Calculated properties

According to HSE06 hybrid DFT, a regular Si-Si bond with added 2 F near the interface of Si4O5N2 on Si(001) (1.0 Å into the Si from interface 1) (remark: one site in one model; not checked against measurements) has a binding energy (positive if bound) relative to 2 separate atoms of interstitial F 5.3 Å into the Si (Fermi level at the VBM of Si) of 2.32 eV, a binding energy (positive if bound) relative to 2 separate atoms of interstitial F 5.3 Å into the Si (Fermi level at mid-gap of Si) of 3.44 eV and a binding energy (positive if bound) relative to 2 separate atoms of interstitial F 5.3 Å into the Si (Fermi level at the CBM of Si) of 3.73 eV.